{"formula": "reaction WBr5(g) + 5/2 chd(g) → W(s) + 5/2 C6H6(g) + 5 HBr(g)", "case": "chd: 1,3-cyclohexadiene", "xc": "r2SCAN+rVV10//rev-vdW-DF2", "remark": "this method missed its lab check, putting depositions too far uphill", "electronic reaction energy ΔEr [eV]": 0.67, "reaction free energy ΔG(T = 200 °C, pi = 1 bar for each gas) [eV]": -2.28, "reaction free energy ΔG(T = 300 °C, pi = 1 bar for each gas) [eV]": -2.78, "reaction free energy ΔG(T = 400 °C, pi = 1 bar for each gas) [eV]": -3.28}
{"formula": "gas-to-solid reaction forming one MoSi2(s) from MoI4(g) and 4 SiH3N(CH3)2(g), with 4 CH3NCH2(g), 2 SiI2(g) and 8 H2(g) as by-products", "xc": "RPBE//rev-vdW-DF2", "remark": "this method missed its lab check, putting depositions too far uphill", "electronic reaction energy ΔEr [eV]": 4.43, "reaction free energy ΔG(T = 200 °C, pi = 1 bar for each gas) [eV]": -1.93, "reaction free energy ΔG(T = 300 °C, pi = 1 bar for each gas) [eV]": -3.04, "reaction free energy ΔG(T = 400 °C, pi = 1 bar for each gas) [eV]": -4.17}
{"formula": "reaction MoCp2Cl2(g) + 2 SiH(CH3)3(g) → Mo(s) + 2 SiCl(CH3)3(g) + 2 CpH(g)", "xc": "rev-vdW-DF2", "remark": "this method missed its lab check, putting depositions too far uphill", "electronic reaction energy ΔEr [eV]": -0.85, "reaction free energy ΔG(T = 200 °C, pi = 1 bar for each gas) [eV]": -1.69, "reaction free energy ΔG(T = 300 °C, pi = 1 bar for each gas) [eV]": -1.87, "reaction free energy ΔG(T = 400 °C, pi = 1 bar for each gas) [eV]": -2.05}
{"formula": "reaction ZrCpCl3(g) + 99/16 [Al(CH3)2Cl]2(g) → ZrAl3(s) + 17/4 Al(CH3)2Cp(g) + 41/8 AlCl3(g) + 65/4 H2(g)", "xc": "optB88-vdW//rev-vdW-DF2", "remark": "this method missed its lab check, putting depositions too far uphill", "electronic reaction energy ΔEr [eV]": 19.26, "reaction free energy ΔG(T = 200 °C, pi = 1 bar for each gas) [eV]": 6.42, "reaction free energy ΔG(T = 300 °C, pi = 1 bar for each gas) [eV]": 4.36, "reaction free energy ΔG(T = 400 °C, pi = 1 bar for each gas) [eV]": 2.28}
{"formula": "reaction Ru(dmbd)(CO)3(g) + 5/4 CH3OH(g) → Ru(s) + 5/4 dmbd(g) + 3/2 CO2(g) + 5/4 HCHO(g)", "case": "dmbd: 2,3-dimethylbutadiene", "xc": "RPBE//rev-vdW-DF2", "remark": "this method missed its lab check, putting depositions too far uphill", "electronic reaction energy ΔEr [eV]": 0.33, "reaction free energy ΔG(T = 200 °C, pi = 1 bar for each gas) [eV]": -0.84, "reaction free energy ΔG(T = 300 °C, pi = 1 bar for each gas) [eV]": -1.05, "reaction free energy ΔG(T = 400 °C, pi = 1 bar for each gas) [eV]": -1.26}
{"formula": "the reaction RuH2(PF3)4(g) + AlH(CH3)2(g) → RuAl(s) + 4 PF3(g) + 1/2 H2(g) + 2 CH4(g)", "xc": "rev-vdW-DF2", "remark": "this method missed its lab check, putting depositions too far uphill", "electronic reaction energy ΔEr [eV]": -0.92, "reaction free energy ΔG(T = 200 °C, pi = 1 bar for each gas) [eV]": -3.91, "reaction free energy ΔG(T = 300 °C, pi = 1 bar for each gas) [eV]": -4.51, "reaction free energy ΔG(T = 400 °C, pi = 1 bar for each gas) [eV]": -5.09}
{"formula": "reaction Ni(acac)2(g) + SiH3Cl(g) → NiSi(s) + 2 Hacac(g) + HCl(g)", "case": "Hacac: acetylacetone (enol), acac: acetylacetonate", "xc": "RPBE//rev-vdW-DF2", "remark": "this method missed its lab check, putting depositions too far uphill", "electronic reaction energy ΔEr [eV]": -0.88, "reaction free energy ΔG(T = 200 °C, pi = 1 bar for each gas) [eV]": -1.57, "reaction free energy ΔG(T = 300 °C, pi = 1 bar for each gas) [eV]": -1.72, "reaction free energy ΔG(T = 400 °C, pi = 1 bar for each gas) [eV]": -1.87}
{"formula": "reaction Rh(hfac)(CO)2(g) + 10 H2O(g) → Rh(s) + 7 CO2(g) + 15/2 H2(g) + 6 HF(g)", "case": "hfac: hexafluoroacetylacetonate", "xc": "optB88-vdW//rev-vdW-DF2", "remark": "this method missed its lab check, putting depositions too far uphill", "electronic reaction energy ΔEr [eV]": -0.47, "reaction free energy ΔG(T = 200 °C, pi = 1 bar for each gas) [eV]": -7.57, "reaction free energy ΔG(T = 300 °C, pi = 1 bar for each gas) [eV]": -8.72, "reaction free energy ΔG(T = 400 °C, pi = 1 bar for each gas) [eV]": -9.89}
{"formula": "reaction Sc(acac)3(g) + SiH4(g) → ScSi(s) + 9/2 C2H2(g) + 6 CO(g) + 8 H2(g)", "case": "acac: acetylacetonate", "xc": "rev-vdW-DF2", "remark": "this method missed its lab check, putting depositions too far uphill", "electronic reaction energy ΔEr [eV]": 24.76, "reaction free energy ΔG(T = 200 °C, pi = 1 bar for each gas) [eV]": 11.24, "reaction free energy ΔG(T = 300 °C, pi = 1 bar for each gas) [eV]": 8.87, "reaction free energy ΔG(T = 400 °C, pi = 1 bar for each gas) [eV]": 6.50}
{"formula": "reaction Al(C2H5)3(g) + 1/3 [CuCl]3(g) → Cu(s) + Al(C2H5)2Cl(g) + 1/2 C2H4(g) + 1/2 C2H6(g)", "xc": "rev-vdW-DF2", "remark": "this method missed its lab check, putting depositions too far uphill", "electronic reaction energy ΔEr [eV]": -1.38, "reaction free energy ΔG(T = 200 °C, pi = 1 bar for each gas) [eV]": -1.74, "reaction free energy ΔG(T = 300 °C, pi = 1 bar for each gas) [eV]": -1.81, "reaction free energy ΔG(T = 400 °C, pi = 1 bar for each gas) [eV]": -1.89}
{"formula": "the reaction Ni(acac)2(g) + 5 Al(CH3)3(g) + 2 H2(g) → NiAl3(s) + 2 AlH2(acac)(g) + 15 CH3(g)", "case": "acac: acetylacetonate", "xc": "RPBE//rev-vdW-DF2", "remark": "this method missed its lab check, putting depositions too far uphill", "electronic reaction energy ΔEr [eV]": 20.97, "reaction free energy ΔG(T = 200 °C, pi = 1 bar for each gas) [eV]": 13.83, "reaction free energy ΔG(T = 300 °C, pi = 1 bar for each gas) [eV]": 12.61, "reaction free energy ΔG(T = 400 °C, pi = 1 bar for each gas) [eV]": 11.40}
{"formula": "reaction Ni(acac)2(g) + 8 O2(g) → Ni(s) + 10 CO2(g) + 7 H2(g)", "case": "acac: acetylacetonate", "xc": "optB88-vdW//rev-vdW-DF2", "remark": "this method missed its lab check, putting depositions too far uphill", "electronic reaction energy ΔEr [eV]": -30.23, "reaction free energy ΔG(T = 200 °C, pi = 1 bar for each gas) [eV]": -35.92, "reaction free energy ΔG(T = 300 °C, pi = 1 bar for each gas) [eV]": -36.86, "reaction free energy ΔG(T = 400 °C, pi = 1 bar for each gas) [eV]": -37.83}
{"formula": "reaction 2 Ni(acac)2(g) + 7/2 [AlCl3]2(g) + 13/2 H2(g) → Ni2Al3(s) + 4 Al(acac)Cl2(g) + 13 HCl(g)", "case": "acac: acetylacetonate", "xc": "RPBE//rev-vdW-DF2", "remark": "this method missed its lab check, putting depositions too far uphill", "electronic reaction energy ΔEr [eV]": 3.70, "reaction free energy ΔG(T = 200 °C, pi = 1 bar for each gas) [eV]": 0.02, "reaction free energy ΔG(T = 300 °C, pi = 1 bar for each gas) [eV]": -0.73, "reaction free energy ΔG(T = 400 °C, pi = 1 bar for each gas) [eV]": -1.46}
{"formula": "the reaction Zr(CH3)2Cp2(g) + 2/3 Si3H8(g) → ZrSi2(s) + CpH(g) + 7/2 C2H4(g) + 2/3 H2(g)", "xc": "RPBE//rev-vdW-DF2", "remark": "this method missed its lab check, putting depositions too far uphill", "electronic reaction energy ΔEr [eV]": 0.36, "reaction free energy ΔG(T = 200 °C, pi = 1 bar for each gas) [eV]": -1.79, "reaction free energy ΔG(T = 300 °C, pi = 1 bar for each gas) [eV]": -2.26, "reaction free energy ΔG(T = 400 °C, pi = 1 bar for each gas) [eV]": -2.72}
{"formula": "the reaction Cu(P(CH3)3)(acac)(g) + [AlI3]2(g) + 2 H2(g) → CuAl(s) + Al(acac)I2(g) + P(CH3)3(g) + 4 HI(g)", "case": "acac: acetylacetonate", "xc": "optB88-vdW//rev-vdW-DF2", "remark": "this method missed its lab check, putting depositions too far uphill", "electronic reaction energy ΔEr [eV]": 2.02, "reaction free energy ΔG(T = 200 °C, pi = 1 bar for each gas) [eV]": 0.54, "reaction free energy ΔG(T = 300 °C, pi = 1 bar for each gas) [eV]": 0.27, "reaction free energy ΔG(T = 400 °C, pi = 1 bar for each gas) [eV]": 0.01}
{"formula": "reaction 2 MoOCl4(g) + 8/7 (CH3)2NNH2(g) → Mo2N(s) + 6/7 CO2(g) + 8/7 HCN(g) + 2/7 CO(g) + 1/14 N2(g) + 8 HCl(g)", "xc": "optB88-vdW//rev-vdW-DF2", "remark": "this method missed its lab check, putting depositions too far uphill", "electronic reaction energy ΔEr [eV]": 4.10, "reaction free energy ΔG(T = 200 °C, pi = 1 bar for each gas) [eV]": -1.56, "reaction free energy ΔG(T = 300 °C, pi = 1 bar for each gas) [eV]": -2.55, "reaction free energy ΔG(T = 400 °C, pi = 1 bar for each gas) [eV]": -3.54}
{"formula": "reaction Cu(hfac)(vtms)(g) + 2 Al(CH3CH(CH2)CH3)3(g) → CuAl2(s) + vtms(g) + 3/5 CF2CCHCCF(g) + 11/10 CH3CH(CH3)CH3(g) + 49/10 CH3C(CH2)CH3(g) + 2 CO(g) + 21/5 HF(g)", "case": "hfac: hexafluoroacetylacetonate, vtms: vinyltrimethylsilane, SiC5H12", "xc": "rev-vdW-DF2", "remark": "this method missed its lab check, putting depositions too far uphill", "electronic reaction energy ΔEr [eV]": 5.43, "reaction free energy ΔG(T = 200 °C, pi = 1 bar for each gas) [eV]": -3.51, "reaction free energy ΔG(T = 300 °C, pi = 1 bar for each gas) [eV]": -5.22, "reaction free energy ΔG(T = 400 °C, pi = 1 bar for each gas) [eV]": -6.93}
{"formula": "reaction Ir(MeCp)(chd)(g) + 9/2 CH3OH(g) → Ir(s) + 6 C2H4(g) + 9/2 HCHO(g)", "case": "chd: 1,3-cyclohexadiene", "xc": "r2SCAN+rVV10//rev-vdW-DF2", "remark": "this method missed its lab check, putting depositions too far uphill", "electronic reaction energy ΔEr [eV]": 6.49, "reaction free energy ΔG(T = 200 °C, pi = 1 bar for each gas) [eV]": 1.78, "reaction free energy ΔG(T = 300 °C, pi = 1 bar for each gas) [eV]": 0.95, "reaction free energy ΔG(T = 400 °C, pi = 1 bar for each gas) [eV]": 0.13}
{"formula": "reaction 3/4 Co(s) + N2O(g) → 1/4 Co3O4(s) + N2(g)", "xc": "rev-vdW-DF2", "remark": "not checked against measurements", "electronic reaction energy ΔEr [eV]": -2.32, "reaction free energy ΔG(T = 200 °C, pi = 1 bar for each gas) [eV]": -2.25, "reaction free energy ΔG(T = 300 °C, pi = 1 bar for each gas) [eV]": -2.23, "reaction free energy ΔG(T = 400 °C, pi = 1 bar for each gas) [eV]": -2.21}
{"formula": "the reaction Co(EtCp)2(g) + 14 O2(g) → Co(s) + 14 CO2(g) + 9 H2(g)", "xc": "rev-vdW-DF2", "remark": "this method missed its lab check, putting depositions too far uphill", "electronic reaction energy ΔEr [eV]": -54.68, "reaction free energy ΔG(T = 200 °C, pi = 1 bar for each gas) [eV]": -60.09, "reaction free energy ΔG(T = 300 °C, pi = 1 bar for each gas) [eV]": -60.96, "reaction free energy ΔG(T = 400 °C, pi = 1 bar for each gas) [eV]": -61.86}
{"formula": "reaction 9 Cu(acac)2(g) + 18 [Al(CH3)2Cl]2(g) → Cu9Al4(s) + 18 Al(acac)Cl2(g) + 14 Al(CH3)3(g) + 30 CH3(g)", "case": "acac: acetylacetonate", "xc": "optB88-vdW//rev-vdW-DF2", "remark": "this method missed its lab check, putting depositions too far uphill", "electronic reaction energy ΔEr [eV]": 30.19, "reaction free energy ΔG(T = 200 °C, pi = 1 bar for each gas) [eV]": 2.08, "reaction free energy ΔG(T = 300 °C, pi = 1 bar for each gas) [eV]": -3.02, "reaction free energy ΔG(T = 400 °C, pi = 1 bar for each gas) [eV]": -8.03}
{"formula": "reaction 31 Ni(acac)2(g) + 12 SiHCl3(g) + 43 H2(g) → Ni31Si12(s) + 62 CH2CCHCCH(g) + 36 HCl(g) + 124 H2O(g)", "case": "acac: acetylacetonate", "xc": "r2SCAN+rVV10//rev-vdW-DF2", "remark": "this method missed its lab check, putting depositions too far uphill", "electronic reaction energy ΔEr [eV]": 264.08, "reaction free energy ΔG(T = 200 °C, pi = 1 bar for each gas) [eV]": 138.61, "reaction free energy ΔG(T = 300 °C, pi = 1 bar for each gas) [eV]": 114.09, "reaction free energy ΔG(T = 400 °C, pi = 1 bar for each gas) [eV]": 89.82}
{"formula": "reaction Co(s) + Al(CH3)3(g) → CoAl(s) + 3/4 C(s) + 9/4 CH4(g)", "xc": "optB88-vdW//rev-vdW-DF2", "remark": "this method missed its lab check, putting depositions too far uphill", "electronic reaction energy ΔEr [eV]": -2.32, "reaction free energy ΔG(T = 200 °C, pi = 1 bar for each gas) [eV]": -2.61, "reaction free energy ΔG(T = 300 °C, pi = 1 bar for each gas) [eV]": -2.67, "reaction free energy ΔG(T = 400 °C, pi = 1 bar for each gas) [eV]": -2.73}
{"formula": "the reaction 5 MoCl5(g) + 3/2 Si2Cl6(g) + 17 H2(g) → Mo5Si3(s) + 34 HCl(g)", "xc": "RPBE//rev-vdW-DF2", "remark": "this method missed its lab check, putting depositions too far uphill", "electronic reaction energy ΔEr [eV]": 5.38, "reaction free energy ΔG(T = 200 °C, pi = 1 bar for each gas) [eV]": -1.82, "reaction free energy ΔG(T = 300 °C, pi = 1 bar for each gas) [eV]": -3.32, "reaction free energy ΔG(T = 400 °C, pi = 1 bar for each gas) [eV]": -4.79}
{"formula": "the reaction Ti(C6H6)2(g) + 3/2 SiH3Cl(g) → TiSi(s) + 2 C6H6(g) + 1/2 SiHCl3(g) + 2 H2(g)", "xc": "rev-vdW-DF2", "remark": "this method missed its lab check, putting depositions too far uphill", "electronic reaction energy ΔEr [eV]": -1.72, "reaction free energy ΔG(T = 200 °C, pi = 1 bar for each gas) [eV]": -2.80, "reaction free energy ΔG(T = 300 °C, pi = 1 bar for each gas) [eV]": -3.01, "reaction free energy ΔG(T = 400 °C, pi = 1 bar for each gas) [eV]": -3.23}
{"formula": "net reaction TiI4(g) + 6SiH3Cl(g) = TiSi2(s) + SiI4(g) + 3SiH2Cl2(g) + 6H2(g)", "xc": "rev-vdW-DF2", "remark": "this method missed its lab check, putting depositions too far uphill", "electronic reaction energy ΔEr [eV]": -0.49, "reaction free energy ΔG(T = 200 °C, pi = 1 bar for each gas) [eV]": -1.86, "reaction free energy ΔG(T = 300 °C, pi = 1 bar for each gas) [eV]": -2.11, "reaction free energy ΔG(T = 400 °C, pi = 1 bar for each gas) [eV]": -2.37}
{"formula": "the reaction Co(acac)3(g) + 3/2 SiH3Cl(g) → CoSi(s) + 21/8 CH3CHCHC(CH3)O(g) + 1/2 SiHCl3(g) + 3/2 CO2(g) + 3/8 CO(g) + 2 H2(g)", "case": "acac: acetylacetonate", "xc": "rev-vdW-DF2", "remark": "this method missed its lab check, putting depositions too far uphill", "electronic reaction energy ΔEr [eV]": 0.75, "reaction free energy ΔG(T = 200 °C, pi = 1 bar for each gas) [eV]": -2.91, "reaction free energy ΔG(T = 300 °C, pi = 1 bar for each gas) [eV]": -3.61, "reaction free energy ΔG(T = 400 °C, pi = 1 bar for each gas) [eV]": -4.31}
{"formula": "the reaction 5 TiCl4(g) + 16 SiH2Cl2(g) → Ti5Si3(s) + 13 SiCl4(g) + 16 H2(g)", "xc": "rev-vdW-DF2", "remark": "this method missed its lab check, putting depositions too far uphill", "electronic reaction energy ΔEr [eV]": 1.59, "reaction free energy ΔG(T = 200 °C, pi = 1 bar for each gas) [eV]": -0.85, "reaction free energy ΔG(T = 300 °C, pi = 1 bar for each gas) [eV]": -1.23, "reaction free energy ΔG(T = 400 °C, pi = 1 bar for each gas) [eV]": -1.65}
{"formula": "reaction Ni(iPr-amd)2(g) + 2 SiH3CH3(g) → NiSi2(s) + 7 C2H2(g) + 4 HCN(g) + 14 H2(g)", "case": "iPr-amd: N,N'-diisopropylacetamidinate", "xc": "r2SCAN+rVV10//rev-vdW-DF2", "remark": "this method missed its lab check, putting depositions too far uphill", "electronic reaction energy ΔEr [eV]": 29.92, "reaction free energy ΔG(T = 200 °C, pi = 1 bar for each gas) [eV]": 11.77, "reaction free energy ΔG(T = 300 °C, pi = 1 bar for each gas) [eV]": 8.70, "reaction free energy ΔG(T = 400 °C, pi = 1 bar for each gas) [eV]": 5.59}
{"formula": "reaction Mo2N(s) + MoI4(g) → 2 MoI2(s) + MoN(s)", "xc": "RPBE//rev-vdW-DF2", "remark": "this method missed its lab check, putting depositions too far uphill", "electronic reaction energy ΔEr [eV]": -1.06, "reaction free energy ΔG(T = 200 °C, pi = 1 bar for each gas) [eV]": 0.20, "reaction free energy ΔG(T = 300 °C, pi = 1 bar for each gas) [eV]": 0.45, "reaction free energy ΔG(T = 400 °C, pi = 1 bar for each gas) [eV]": 0.70}
{"formula": "reaction 2 Ni(iPr-dad)2(g) + 3/2 SiHCl3(g) → Ni2Si(s) + 2 iPr-dad(g) + 1/2 SiCl4(g) + 2 CH3CHCH2(g) + 2 CH2CCH2(g) + 4 HCN(g) + 7/2 H2(g) + 5/2 HCl(g)", "case": "iPr-dad: 1,4-diisopropyl-1,4-diazabutadiene", "xc": "rev-vdW-DF2", "remark": "this method missed its lab check, putting depositions too far uphill", "electronic reaction energy ΔEr [eV]": 13.23, "reaction free energy ΔG(T = 200 °C, pi = 1 bar for each gas) [eV]": 1.51, "reaction free energy ΔG(T = 300 °C, pi = 1 bar for each gas) [eV]": -0.59, "reaction free energy ΔG(T = 400 °C, pi = 1 bar for each gas) [eV]": -2.68}
{"formula": "the reaction Ti(CH3)2Cp2(g) + 3/4 N2H4(g) → TiN(s) + 2 CpH(g) + 1/12 N2(g) + 2 CH3(g) + 1/3 NH3(g)", "xc": "RPBE//rev-vdW-DF2", "remark": "this method missed its lab check, putting depositions too far uphill", "electronic reaction energy ΔEr [eV]": 0.81, "reaction free energy ΔG(T = 200 °C, pi = 1 bar for each gas) [eV]": -1.55, "reaction free energy ΔG(T = 300 °C, pi = 1 bar for each gas) [eV]": -1.97, "reaction free energy ΔG(T = 400 °C, pi = 1 bar for each gas) [eV]": -2.38}